We ran DFT-PBEsol on Cd₄SSeTe₂ (space group R3m) and found that its elastic constant C44 is 12.62 GPa, its Poisson's ratio (Hill average) is 0.359, its longitudinal speed of sound in a polycrystal is 3.438 km/s, its transverse speed of sound in a polycrystal is 1.613 km/s and its elastic Debye temperature is 173.8 K.
When Zn₆HfO₈ (space group Fm3̄m) is calculated with PBEsol+U, the elastic constant C44 is 76.21 GPa, the Poisson's ratio (Hill average) is 0.321, the longitudinal speed of sound in a polycrystal is 5.663 km/s, the transverse speed of sound in a polycrystal is 2.909 km/s and the elastic Debye temperature is 440.4 K.